Calculated properties

formula; symmetry; system; functional; remark; work function [eV]
Pd₂AsSe(001) slab; P2₁/c; 14.2 Å thick layer; HSE06 hybrid DFT; -; 5.09
NbRu6Al5; Immm; (001) surface, 6.4 Å film; r2SCAN+SOC; -; 4.68
Ir₂CaB₂; -; slab cut parallel to the (010) plane, ~9 Å thick; EV93; -; 3.94
In₄Ni₄Ca₃; -; slab cut parallel to the (001) plane, thickness: approx. 8 Å, indexing: ordered cell, substitution: Ga for outermost In; DFT (PBEsol); -; 4.19
Ni₂Ta₃(110) slab; I4/mmm; 8.9 Å thick layer; r2SCAN meta-GGA; -; 4.66
Fe₄YAs₂(100) slab; P4₂/mnm; 7.1 Å thick layer; r2SCAN meta-GGA; doubtful; 4.48
Cu₂AgNi(112̄0) slab; R3̄m; 6.6 Å thick layer; DFT (PBEsol); -; 4.47
NiSc₃C₄(100) slab; Immm; 3.4 Å thick layer; DFT (PBEsol); -; 3.13
Ta2WMo2S10; Cm; sheet, 1 layer; r2SCAN meta-GGA; -; 5.97
Ti4SnC2Se; P-6m2; (11-20) surface, 6.4 Å film; DFT-LDA; -; 4.02
CuNb₅(110) slab; P4/mmm; 9.3 Å thick layer; r2SCAN+SOC; -; 4.47
Ba5Mg4Ga; -; (110) film, about 9 Å thick ({110} on the underlying cubic axes), with Ge for the outermost Ga; r2SCAN meta-GGA; -; 2.53
Mo2SiGe3; Cm; (010) surface, 6.5 Å film; DFT (PBEsol); -; 4.69
Sn₂SbSe₄(100) slab; Fdd2; 10.4 Å thick layer; r2SCAN+rVV10; -; 5.30
Pt₄MoNb(110) slab; Pmmm; 9.1 Å thick layer; DFT (PBEsol); -; 5.21
GaHf₂N(101̄0) slab; P6₃/mmc; 5.5 Å thick layer; HSE06 hybrid DFT; doubtful; 4.19
Rh₂YB₂C; -; slab cut parallel to the (100) plane, t ≈ 8 Å, outermost Rh atoms replaced with Ir; DFT (PBEsol); -; 4.71
IrNiO4; -; (001) film, about 10 Å thick (on the ordered crystal's own axes); r2SCAN meta-GGA; doubtful; 6.16
Zn₅Cu₄Rh(110) slab; P4/mmm; 4.2 Å thick layer; r2SCAN+SOC; -; 4.61
GaRh₂CaSi(100) slab; I4mm; 4.1 Å thick layer; r2SCAN meta-GGA; -; 4.09
AlRu₂Ce₂(010) slab; Cmce; 9.9 Å thick layer; r2SCAN meta-GGA; -; 2.40
NbZrN(100) slab; P4/nmm; 6.6 Å thick layer; TM; -; 3.29
RbK2OsO4; I-4m2; (100) surface, 15.8 Å film; r2SCAN+rVV10; -; 3.61
IrZrP(100) slab; Pnma; 16.2 Å thick layer; DFT (PBEsol); -; 4.59